r²SCAN gives Na3CrSiCO7 in P21/m an average bond length from Cr to its 6 closest atoms of 2.011 angstrom. HSE06 predicts that a (1 1 0) slab of YbHg in No. 221 (film thickness 13.0 Å) (remark: doubtful: it includes the strain energy of another functional's geometry) has a surface energy per unit area of 0.68 J/m². PBEsol predicts that Ti2MoCr3 in No. 123 has a bulk elastic modulus of 204 GPa. r²SCAN predicts that Y6As3TeS2 in No. 12 has a mean density of states in a window of roughly ±0.4 eV centred on EF of 0.325 states/eV per atom. r2SCAN+SOC gives a (1 0 0) slab of Ca2Au2Al in No. 15 (film thickness 19.7 Å) (remark: doubtful: it includes the strain energy of another functional's geometry) a surface energy per unit area of 0.69 J/m². r²SCAN gives substitutional Ga on the Au site in LaAu2ZnAl2 in No. 12 (site fraction 1/8) a ΔE_sub of 0.54 eV. HSE03 predicts that a (10-10) slab of Y3Cu2In3 in No. 189 (film thickness 19.4 Å) has a calculated electronic band gap of 0.00 eV. r²SCAN predicts that a (1 0 0) slab of Rb4GaI5 in No. 79 (film thickness 16.9 Å) has a surface energy per unit area of 0.12 J/m². HSE06 predicts that K2CdSbH in P21/m has a formation energy of -0.38 eV atom⁻¹. LDA gives V2Sn2SSe7 in No. 8 (remark: doubtful: it includes the strain energy of another functional's geometry) a formation energy of -0.45 eV atom⁻¹. rMS-RPBEl predicts that a neutral Ni vacancy (5-fold site) in HfTiNi2Si8 in No. 1 (36 atoms per supercell, pure elements as reference) (remark: doubtful: it includes the strain energy of another functional's geometry) has a defect formation energy of 1.32 eV. r²SCAN gives CrPd12Sn3 in No. 123 a mean density of states in a window of roughly ±0.4 eV centred on EF of 0.631 states/eV per atom, a spin polarization P close to the Fermi level of 30.50 % and a maximum site-projected spin moment of 3.502 Bohr magnetons. r²SCAN gives a neutral N vacancy in Ti3InN in No. 65 (30-atom supercell) a mean radial shift ⟨Δr⟩ of the defect's first neighbours (negative if inward) of -0.010 angstrom and a displacement d_max of the most displaced host atom of 0.030 angstrom. HISS predicts that a (0 1 0) slab of TaW3 in No. 71 (film thickness 9.0 Å) has a vacuum work function of 4.91 eV. r²SCAN gives LaY5PSb5 in Cm a formation energy of -1.47 eV atom⁻¹. PBEsol gives the (10-11) surface of CaY3 in P63/mmc (8.5 Å film) a vacuum work function of 3.07 eV.